Calculations on Rh_i in monoclinic hafnium oxide (net spin 1 μB at charge +2 and 0 μB at charge +1) with DD-r²SCAN (remark: such values missed their lab check) yield a Franck–Condon relaxation energy in charge state +2 after a vertical transition from charge state +1 of 0.94 eV, a HR factor, q = +2, starting at the q = +1 geometry of 25, an effective phonon energy ħΩ in charge state +2, along the +2/+1 configuration coordinate of 30 meV, a Franck–Condon relaxation energy in charge state +1 after a vertical transition from charge state +2 of 1.00 eV, a HR factor, q = +1, starting at the q = +2 geometry of 26 and an effective phonon energy ħΩ in charge state +1, along the +2/+1 configuration coordinate of 32 meV. Calculations on a vanadium-on-Si substitution in α-quartz silica (net spin 1 μB at charge 0 and 2 μB at charge -1) with HISS (remark: such values missed their lab check) yield a Franck–Condon relaxation energy in charge state 0 after a vertical transition from charge state -1 of 1.41 eV, a HR factor, q = 0, starting at the q = -1 geometry of 25, an effective phonon energy ħΩ in charge state 0, along the 0/-1 configuration coordinate of 48 meV, a Franck–Condon relaxation energy in charge state -1 after a vertical transition from charge state 0 of 1.41 eV, a HR factor, q = -1, starting at the q = 0 geometry of 27 and an effective phonon energy ħΩ in charge state -1, along the 0/-1 configuration coordinate of 44 meV. Calculations on Re on Si's site in beta-Si3N4 [P63/m] (net spin 1 μB at charge -4 and 2 μB at charge -5, in a metastable form at charge -5) with DD-r²SCAN (remark: one charge is never the lowest (negative U); an unsure charge correction; such values missed their lab check) yield a Franck–Condon relaxation energy in charge state -4 after a vertical transition from charge state -5 of 0.91 eV, a HR factor, q = -4, starting at the q = -5 geometry of 33, an effective phonon energy ħΩ in charge state -4, along the -4/-5 configuration coordinate of 22 meV, a Franck–Condon relaxation energy in charge state -5 after a vertical transition from charge state -4 of 1.29 eV, a HR factor, q = -5, starting at the q = -4 geometry of 38 and an effective phonon energy ħΩ in charge state -5, along the -4/-5 configuration coordinate of 30 meV.